Simulation summary

1. F segregated at the Σ3 (111)[1-10] symmetric tilt grain boundary in fcc Rh, substituting for Rh in the grain-boundary plane, one solute per 0.75 nm² of GB area: r2SCAN (remark: this method missed its lab check) segregation energy ΔE_seg from a bulk Rh substitutional site (negative if bound) -0.17 eV